Calculated properties

IrNi₃Ag₄ in No. 160 was studied in PET-OMat-S (machine-learned potential), where its second-order elastic constant C44 equals 36.00 GPa, its Poisson's ratio (Hill) equals 0.347, its speed of sound (longitudinal, polycrystalline) equals 4.315 km s⁻¹, its transverse wave speed cT in a polycrystalline solid equals 2.087 km s⁻¹ and its Debye temperature from elastic constants equals 285.1 K.

Within r²SCAN+D3(BJ), C₆H₆S₆ in No. 14 is found to have an effective mass of electrons of 1.49 m0.

Co3Ge in Pm-3m was studied in DFT (PBEsol), where its atomic volume equals 10.9 Å³ per atom.

Within DFT (PBEsol), CdSrPBr in R3m is found to have a lowest optical-branch frequency at the BZ center (negative for an imaginary mode) of 70.28 cm^-1.